{"formula": "amorphous oxide of In and Zn in the atomic ratio 1:1", "case": "In atom (bonded to 5 O; 2.74 Å from the defect) at an O vacancy holding one H (charge +1; as H on metal; the missing O was bonded to 3 In and 1 Zn; nearest metals Zn at 2.0 Å, In at 2.2 Å, In at 2.2 Å, In at 2.7 Å and Zn at 3.3 Å)", "xc": "r2SCAN meta-GGA", "remark": "such values missed their lab check, which had only other elements; a learned potential made the glass", "C_Q(¹¹⁵In) [MHz]": -265, "electric-field-gradient (EFG) asymmetry η": 0.49}
{"formula": "amorphous indium gallium zinc oxide with an atomic ratio of In:Ga:Zn = 1:1:2", "case": "In atom (bonded to 4 O; 3.56 Å from the defect) at interstitial H (charge +1; as a hydroxyl; nearest metals Ga at 2.4 Å, Zn at 2.5 Å, Ga at 3.2 Å, In at 3.3 Å and In at 3.6 Å)", "xc": "HSE06 on r²SCAN geometries", "remark": "such values missed their lab check, which had only other elements; a learned potential made the glass", "C_Q(¹¹⁵In) [MHz]": 147}